DFT results

According to r²SCAN with HSE06 band edges, a K_In center in ZnInGaO₄ (space group R3m, #160) (defect formation energy minimized over growth conditions) (remark: further charges may be stable) has a formation energy (charge -1, Fermi level at VBM) of 5.98 eV and a formation energy (charge -2, Fermi level at VBM) of 7.20 eV.